Within DFT (PBEsol), a neutral O vacancy (next to 4 Ga) in ZnGa5O8 (I-4m2) (28-atom cell, from the pure elements) (remark: doubtful: it relaxed to a cell whose proportions differ from the given one's by over 8%) is found to have a ΔE<sub>f</sub> of 4.08 eV.